Computed values

1. NaSrBi (P-62m): PET-OMAD-S (machine-learned potential) second-order elastic constant C44 22.99 GPa, ν (Hill average) 0.210, polycrystalline longitudinal sound velocity 3.080 km s⁻¹, transverse sound velocity vt of the polycrystalline aggregate 1.866 km s⁻¹, Debye temperature derived from elastic moduli 192.3 K
2. Ti4V2C3N3 (P3m1), neutral C-on-N antisite (C_{N}) (site 3 of 3), 48-atom cell, from the pure elements: PBEsol formation energy 1.6 eV